Computed values

cubic dysprosia, O-site C / r2SCAN (remark: the spin is unsure; 4f moments left out) / m_loc(C), q = +3, PAW-sphere projection 0.36 μB / m_loc(C), q = +2, PAW-sphere projection 0.68 μB / m_loc(C), q = 0, PAW-sphere projection 0.78 μB / m_loc(C), q = -1, PAW-sphere projection 0.37 μB
monoclinic HfO2 (P21/c), C on Hf's site / r2SCAN (remark: this charge state isn't settled) / m_loc(C), q = +3, PAW-sphere projection 0.00 μB
B-tantala (C2/c, monoclinic), Ta-site C / r2SCAN (remark: this charge state isn't settled) / m_loc(C), q = +2, PAW-sphere projection 0.00 μB
boron nitride (F-43m, cubic), interstitial C atom / r2SCAN (remark: the spin is unsure; a lower state may be missing) / m_loc(C), q = -1, PAW-sphere projection 0.46 μB
wurtzite ZnO (P63mc), C on O's site / r2SCAN (remark: the spin is unsure) / m_loc(C), q = +1, PAW-sphere projection 0.97 μB / m_loc(C), q = 0, PAW-sphere projection 0.65 μB / m_loc(C), q = -1, PAW-sphere projection 0.33 μB